Computed values

According to r²SCAN+rVV10, the reaction C2H5* → C2H4 + H* at a full inhibitor layer of iodoethane (bound by EtI → C2H5* + I*; 1.7 per nm²) on a-HfO$_{2}$ with a surface OH coverage of 6.7 per nm² (simulation cell cross-section 1.19 nm²) (remark: one patch of a glass that a learned potential made) has a length of the new H-O bond in the product of 0.97 Å. At the r²SCAN+rVV10 level, the reaction Ru(EtCp)* + H2 → RuH(EtCp)* + H* (with that H on an atom that held the fragment) on hydroxylated monoclinic ZrO2(-111), with 4.5 bridging OH per nm², carrying the product of O-H* + Ru(EtCp)2 → O-Ru(EtCp)* + EtCpH (simulation cell cross-section 1.33 nm²) (remark: the precursor's own reaction is doubtful) shows a length of the new H-O bond in the product of 0.97 Å and a length of the new Ru-H bond in the product of 1.64 Å. At the r²SCAN+rVV10 level, the reaction HCOOH → CHO2* + H* on a-Al$_{2}$O$_{3}$ with a surface OH coverage of 7.2 per nm² (simulation cell cross-section 1.11 nm²) (remark: one patch of a glass that a learned potential made; the slab has a lower form) shows a length of the new H-O bond in the product of 1.06 Å. According to r²SCAN+rVV10, the reaction toluidine → C7H8N* + H* (by N-H scission, opening one of the surface's Si-O bonds; toluidine = p-toluidine) on amorphous SiO2 with 4.1 OH per nm² (1.45 nm² cell) (remark: one patch of a glass that a learned potential made; the slab has a lower form) has a length of the new H-O bond in the product of 0.99 Å and a length of the new N-Si bond in the product of 1.73 Å.